Simulation summary

## FeIn2Se4 (iron indium selenide) (space group I-42m, #121)
PET-OMat-S (machine-learned potential) results
volume: 28.5 Å³/atom

## Ta4IrRuAl6 (space group P-3m1, #164)
MACE-MPA-0 (machine-learned potential) results
shear modulus (Hill average): 85.87 GPa
Young's modulus (Hill average): 223.4 GPa
highest zone-centre vibration of the computed cell: 446.0 cm⁻¹
energy of mixing from Ta2RuAl3 and Ta2IrAl3 in the P63/mmc structure: 0.400 meV/atom
Poisson's ratio (Hill average): 0.301
longitudinal speed of sound in a polycrystal: 5.363 km/s

## Rb4OBr2 (space group I4/mmm, #139)
DFT-HSE06 results
energy of formation: -1.50 eV/atom

## Fe2Co3Pt4 (space group C2/m)
PBEsol+SOC results
net moment: 1.35 μB/atom

## Ca3Mg4 (space group P63/m), neutral Ca interstitial, 28-atom cell
DFT-PBEsol results
density of states within about 0.4 eV of the Fermi level: 0.790 states/eV per atom

## AlB2-type vanadium diboride, neutral N_i center, 24-atom simulation cell, B-rich chemical potentials
DFT-r2SCAN results
defect formation energy: 5.14 eV

## Ca2ScBiO6 (space group P21/c, #14)
MS1 results
mean electron mass: 0.72 m_e

## LiScI4 (space group C2/m, #12), two-dimensional crystal, 1 ML
MS2 results
remark: doubtful
hole mass (harmonic mean over directions): 0.731 m_e

## ordered Na1.5Li0.5MnBr2Cl2 (space group Pm, #6)
SCAN results
largest spin moment on one atom: 4.537 μB

## MgIn2SnAs4 (space group I-42m, #121)
DFT-r2SCAN results
lattice constant a: 6.104 Å
lattice constant c: 12.05 Å

## Ti2Ru3IrAl2 (space group P4/mmm, #123), neutral Ti_Ru center (next to 8 Ti), relative to the pure elements, supercell of 32 atoms
MS1 results
remark: doubtful: it includes the strain energy of another functional's geometry
defect formation energy: 2.33 eV

## MoRhPt (110) (space group I4mm, #107), t_film = 3.9 Å
r2SCAN+SOC results
density of states within about 0.2 eV of the Fermi level: 1.071 states/eV per atom

## MgZr2Ti (110) (space group P4/mmm, #123), t_film = 6.4 Å
SOGGA results
work function: 3.65 eV

## WPd3Cu2 (space group P4/mmm), Ti substituting for W, 1 in 4
PET-OMat-S (machine-learned potential) results
substitution energy: -1.30 eV

## TlCdInBr6, (11-20)-oriented film, thickness: approx. 10 Å
DFT-PBEsol results
ionization energy: 6.88 eV

## Mn4GaAl, (100) film, about 8 Å thick ({110} on the underlying tetragonal axes), with Cd for the outermost Al
DFT-PBEsol results
remark: doubtful
work function: 4.82 eV

## Na2GeSe3 (space group P21/c, #14), P_Se center (site 2 of 3), site fraction 1/12
DFT-r2SCAN results
net spin moment of the cell: 1 μB
largest spin moment on one atom: 0.418 μB

## CsHgBrI2 (010) (space group P21/m, #11), t_film = 6.7 Å
DFT-HSE06 results
calculated smallest direct gap: 3.888 eV

## La5YAs6 (space group C2/m), (010) surface, 19.3 Å film
vdW-DF3-opt1 results
calculated band gap: 0.00 eV

## BaRh2Sb (space group R-3m, #166)
OFR2 results
remark: doubtful: it includes the strain energy of another functional's geometry
energy of formation: -0.54 eV/atom

## Hf3Ti3Ge2Si (10-10) (space group P-62m, #189), t_film = 6.0 Å
optB86b-vdW results
remark: doubtful: it includes the strain energy of another functional's geometry
surface energy: 2.48 J/m2

## Ba2Sr2Cu (space group P4/mmm, #123), neutral Sr_Ba center (14-fold site), calculated in a cell of 30 atoms
DFT-r2SCAN results
mean outward shift of the defect site's first shell of neighbours: -0.051 Å
largest shift of a host atom: 0.051 Å

## In2SnO5 (001) (space group Cmcm, #63), t_film = 10.5 Å
DFT-r2SCAN results
electron affinity: 5.25 eV

## Ba4Sr3Ca2 (space group C2/m, #12)
DFT-PBEsol results
density of states within about 0.2 eV of the Fermi level: 1.373 states/eV per atom
shear modulus (Hill average): 6.32 GPa
Young's modulus (Hill average): 16.02 GPa
Poisson's ratio (Hill average): 0.268
longitudinal speed of sound in a polycrystal: 2.494 km/s
transverse speed of sound in a polycrystal: 1.404 km/s

## CuZn3Ga (110) (space group Cmcm, #63), t_film = 8.1 Å
DFT-PBEsol results
work function: 4.30 eV

## CaMgZn2Al2 (space group P-3m1, #164)
r2SCAN+D3(BJ)-ATM results
density of states within about 0.4 eV of the Fermi level: 0.346 states/eV per atom

## MoPt2-type WPt2
mBEEF results
density of states within about 0.4 eV of the Fermi level: 0.503 states/eV per atom

## Ti2Pd2InGa (space group P-6m2), Zr substituting for Ti, 1 in 12
rev-vdW-DF2 results
density of states within about 0.4 eV of the Fermi level: 0.709 states/eV per atom

## ordered CuInTe1.5S0.5 (space group C2, #5)
DFT-PBEsol results
energy of formation: -0.27 eV/atom

## Cr5Mn, (100)-oriented film, ~13 Å thick ({100} of the parent cubic lattice), outermost Cr replaced by Mo
DFT (LDA) results
density of states within about 0.2 eV of the Fermi level: 0.944 states/eV per atom

## Y3ZnGa2 (space group P-3m1, #164)
DFT (LDA) results
remark: doubtful: it includes the strain energy of another functional's geometry
energy of formation: -0.57 eV/atom

## Sb3Se2 (space group R-3m, #166), S_Se center, site fraction 1/14
DFT (LDA) results
density of states within about 0.4 eV of the Fermi level: 0.521 states/eV per atom